At the ωB97M-V//ωB97X-D3(BJ) level, gaseous RuMe(CO)2 (name: dicarbonyl(methyl)ruthenium) (remark: not checked against measurements; unsure, as CCSD(T) disagrees) shows an electron affinity (vertical) of 1.52 eV and an electron affinity (adiabatic) of 1.76 eV. At the CCSD(T)//ωB97X-D3(BJ) level, gaseous YCl2I (name: dichloroiodoyttrium) (remark: not checked against measurements; probably a little low, as the bonds to iodine come out too short) shows an electron affinity (vertical) of 1.48 eV and a vertical electron detachment energy of the anion of 1.74 eV. According to PBE0-D3(BJ)//ωB97X-D3(BJ), gaseous Ta(OEt) (name: ethoxotantalum) (remark: not checked against measurements; an electronic state is unsure) has an electron affinity (vertical) of 0.33 eV. At the B2GP-PLYP-D3(BJ)//ωB97X-D3(BJ) level, gaseous Co2(CO)8 (name: dicobalt octacarbonyl) (remark: not checked against measurements; the double hybrid and the other functionals disagree; spin-contaminated) shows an electron affinity (vertical) of -0.60 eV. At the CCSD(T)//ωB97X-D3(BJ) level, gaseous SiCl2I2 (name: dichlorodiiodosilane) (remark: not checked against measurements) shows an electron affinity (vertical) of 0.18 eV, an electron affinity (adiabatic) of 1.46 eV and a vertical electron detachment energy of the anion of 2.61 eV. At the r2SCAN-D4//ωB97X-D3(BJ) level, gaseous AsOI2 (name: diiodooxoarsenic) (remark: not checked against measurements; probably a little low, as the bonds to iodine come out too short) shows an electron affinity (vertical) of 3.37 eV and a vertical electron detachment energy of the anion of 4.04 eV. At the PBE0-D3(BJ)//ωB97X-D3(BJ) level, gaseous GaH2I (name: dihydridoiodogallium) (remark: not checked against measurements; probably a little low, as the bonds to iodine come out too short) shows an electron affinity (vertical) of 0.45 eV and a vertical electron detachment energy of the anion of 1.86 eV. At the CCSD(T)//ωB97X-D3(BJ) level, gaseous ZrO (name: zirconium monoxide) (remark: not checked against measurements; a ground state's spin is unsure) shows an electron affinity (vertical) of 1.12 eV and an electron affinity (adiabatic) of 1.20 eV. At the PBE0-D3(BJ)//ωB97X-D3(BJ) level, gaseous HfOI2 (name: diiodooxohafnium) (remark: not checked against measurements; probably a little low, as the bonds to iodine come out too short) shows an electron affinity (vertical) of 2.19 eV and a vertical electron detachment energy of the anion of 2.39 eV. At the r2SCAN-D4//ωB97X-D3(BJ) level, gaseous CoCp(CO) (name: carbonyl(cyclopentadienyl)cobalt) (remark: not checked against measurements; the double hybrid and the other functionals disagree) shows an electron affinity (vertical) of 0.64 eV. According to B2GP-PLYP-D3(BJ)//ωB97X-D3(BJ), gaseous Ta(NtBu)(OH) (name: (tert-butylimido)(hydroxo)tantalum) (remark: not checked against measurements; spin-contaminated) has an electron affinity (vertical) of 0.56 eV. At the r2SCAN-D4//ωB97X-D3(BJ) level, gaseous La(iPrCp)2 (name: bis(isopropylcyclopentadienyl)lanthanum) (remark: not checked against measurements; not a one-electron transition, so may not be a spectrum's first strong band) shows an electron affinity (vertical) of 0.39 eV. At the B2GP-PLYP-D3(BJ)//ωB97X-D3(BJ) level, gaseous Mo(OH)2 (name: dihydroxomolybdenum) (remark: not checked against measurements; spin-contaminated) shows an electron affinity (vertical) of 0.56 eV, an electron affinity (adiabatic) of 0.72 eV and a vertical electron detachment energy of the anion of 0.80 eV. At the PBE0-D3(BJ)//ωB97X-D3(BJ) level, gaseous BCl2I (name: dichloroiodoborane) (remark: not checked against measurements) shows an electron affinity (vertical) of 0.37 eV, an electron affinity (adiabatic) of 0.90 eV and a vertical electron detachment energy of the anion of 1.94 eV. At the B2GP-PLYP-D3(BJ)//ωB97X-D3(BJ) level, gaseous FeCl2(CO)2 (name: dicarbonyldichloroiron) (remark: not checked against measurements; spin-contaminated) shows an electron affinity (vertical) of 1.34 eV, an electron affinity (adiabatic) of 2.61 eV and a vertical electron detachment energy of the anion of 3.21 eV. According to PBE0-D3(BJ)//ωB97X-D3(BJ), gaseous TaCl4I (name: tetrachloroiodotantalum) (remark: not checked against measurements; probably a little low, as the bonds to iodine come out too short) has an electron affinity (vertical) of 2.36 eV and a vertical electron detachment energy of the anion of 2.89 eV. At the CCSD(T)//ωB97X-D3(BJ) level, gaseous HfOI (name: iodooxohafnium) (remark: not checked against measurements; probably a little low, as the bonds to iodine come out too short) shows an electron affinity (vertical) of 2.04 eV and a vertical electron detachment energy of the anion of 2.21 eV. At the CCSD(T)//ωB97X-D3(BJ) level, gaseous HfCl2(NH3) (name: amminedichlorohafnium) (remark: not checked against measurements; spin-contaminated) shows an electron affinity (vertical) of 0.65 eV. At the B2GP-PLYP-D3(BJ)//ωB97X-D3(BJ) level, gaseous CrI3 (name: chromium triiodide) (remark: not checked against measurements; spin-contaminated; probably a little low, as the bonds to iodine come out too short) shows an electron affinity (vertical) of 3.30 eV. At the ωB97M-V//ωB97X-D3(BJ) level, gaseous CrI (name: chromium monoiodide) (remark: not checked against measurements; probably a little low, as the bonds to iodine come out too short) shows an electron affinity (vertical) of 1.15 eV. At the ωB97M-V//ωB97X-D3(BJ) level, gaseous Fe(CO)4(NH3) (name: amminetetracarbonyliron) (remark: not checked against measurements) shows an electron affinity (vertical) of 0.07 eV and an E(neutral) − E(anion) at the optimised anion geometry (weakly bound fragments) of 2.83 eV. At the ωB97M-V//ωB97X-D3(BJ) level, gaseous RuMe (name: methylruthenium) (remark: not checked against measurements; spin-contaminated) shows an electron affinity (vertical) of 0.68 eV, an electron affinity (adiabatic) of 0.70 eV and a vertical electron detachment energy of the anion of 0.68 eV. At the B2GP-PLYP-D3(BJ)//ωB97X-D3(BJ) level, gaseous MoF(OH) (name: fluoro(hydroxo)molybdenum) (remark: not checked against measurements; spin-contaminated) shows an electron affinity (vertical) of 0.73 eV. At the B2GP-PLYP-D3(BJ)//ωB97X-D3(BJ) level, gaseous MoF2(NH2) (name: amidodifluoromolybdenum) (remark: not checked against measurements; spin-contaminated) shows an electron affinity (vertical) of 0.65 eV.